Simulation summary

According to r2SCAN meta-GGA, tetragonal Sr9LaNi5O20 (I4) (remark: the magnetic order is undecided) has a net magnetic moment of 0.03 μB per atom.
At the r2SCAN meta-GGA level, orthorhombic Co4Ge5 (Pnma) shows a net magnetic moment of 0.00 μB per atom.
According to r2SCAN meta-GGA, orthorhombic NaTaWN4 (Pmn2_1) has a net magnetic moment of 0.00 μB per atom.
At the r2SCAN meta-GGA level, Ag2RhHfO5 (P-1) (remark: the magnetic order is undecided) shows a net magnetic moment of 0.00 μB per atom.
According to r2SCAN meta-GGA, trigonal TlYNbO2 (P3) has a net magnetic moment of 0.00 μB per atom.
At the r2SCAN+rVV10 level, tetragonal Be3Sb2P4 (I-4m2) shows a net magnetic moment of 0.00 μB per atom.
According to r2SCAN meta-GGA, orthorhombic Co4Rh5Pt (C222_1) has a net magnetic moment of 1.27 μB per atom.
At the r2SCAN+rVV10 level, NiAgZnBi2 (R3m) shows a net magnetic moment of 0.00 μB per atom.